When orthorhombic Ti2SiGeO8 (space group Immm) (+0.5% biaxial strain parallel to (001)) is calculated with HSE06 hybrid DFT, the calculated E_gap is 2.79 eV. When PbVO3 (space group P4mm) (spins alternating (100) planes) is calculated with DFT (PBE), the calculated E_gap is 0.31 eV. We ran DFT (PBE) on monoclinic Ru2Ni2CuAl5 (space group P2/m) ([001] axis strained uniaxially by -1.2%) and found that its calculated E_gap is 0.00 eV. We ran r2SCAN meta-GGA on Pt2NiGe2 (space group Amm2) and found that its calculated E_gap is 0.00 eV. We ran PBE0 on trigonal In2GaAs3 (space group P3m1) (P3m1-ordered, unlike-pair fraction 17%) (remark: doubtful: the cells may be in different spin or electronic states, so their differences needn't come from the stated change) and found that its calculated E_gap is 0.82 eV. We ran HSE06@PBE on a 2D sheet of tin monoxide (biaxial strain ε∥ = +0.8%) and found that its calculated E_gap is 3.28 eV. When cubic RuFe (space group Pm-3m) is calculated with vdW-DF-cx, the calculated E_gap is 0.00 eV. When rhombohedral MgZnSn2O6 (space group R3) is calculated with r2SCAN meta-GGA, the calculated E_gap is 2.73 eV.